First-principles data

Compound	Symmetry	Case	Method	Remark	Result
Mg2CdZnTe4	Cm	-0.5% uniaxial strain along [001]	HLE17	-	hole mass (harmonic mean over directions) 0.482 m_e
LuSF	R-3m	+1.12% shear, axes [0001] and [11-20]	DD-PBE0	-	calculated smallest direct gap 4.781 eV
Co2Al3	P-3m1	+2% biaxial strain in the (11-20) plane, other dimensions held	r2SCAN meta-GGA	-	density of states within about 0.2 eV of the Fermi level 0.796 states/eV per atom; energy relative to the unstrained cell 11.54 meV/atom; mean in-plane stress, positive in tension 6.673 GPa
MnAu9Cu2	P4/mmm	-	DFT (PBEsol)	-	formation energy -0.01 eV per atom
InSc2O	R-3m	at a pressure of 1.5 GPa	r2SCAN meta-GGA	-	volume 16.6 Å³ per atom
Ta3Nb3Pt2	Pmm2	-	DFT (PBEsol)	-	elastic Debye temperature 331.6 K
PtFeSe	P-3m1	-	rSCAN	-	reflectance at 589 nm 42.01 %; refractive index at 589 nm 2.585; extinction coefficient at 589 nm 2.231; refractive index at 193 nm 1.750; extinction coefficient at 193 nm 1.773
Bi4Mg2Sr3	C2/m	-	DFT-LDA	doubtful: it includes the strain energy of another functional's geometry	formation energy -0.78 eV per atom